Calculated properties

## SnGe2SiO8 in P3, at 5 GPa
PBE results
ΔV/V0: -10.54 %

## rhombohedral RuTiO3 in R3c, rhombohedral, at 2.5 gigapascals
r²SCAN results
ΔV/V0: -1.039 %

## trigonal Zn6SSe3Te2 in P3m1, trigonal, at 1.5 gigapascals
PBE results
ΔV/V0: -2.657 %

## hexagonal LiK5Se3 in P-62m, hexagonal, at 1 gigapascals
PBE results
ΔV/V0: -6.912 %

## tetragonal VN (vanadium nitride) in P4/nmm, tetragonal, at 2 gigapascals
PBE results
ΔV/V0: -0.679 %

## hexagonal MnBi (manganese bismuth) in P63/mmc, hexagonal, at 4.5 gigapascals
PBEsol results
ΔV/V0: -5.878 %

## tetragonal TaLi2PO6 in P4/m, tetragonal, at 8 gigapascals
PBE results
ΔV/V0: -3.945 %

## trigonal Cu2Ni4PtCo in P3m1, trigonal, at 7.5 gigapascals
PBEsol results
ΔV/V0: -3.201 %